Computed values

* ordered Zr0.25Ti0.75N (#221), Pd as a dilute alloying solute: r2SCAN meta-GGA (remark: it replaces N) heat of solution at saturation 2.06 eV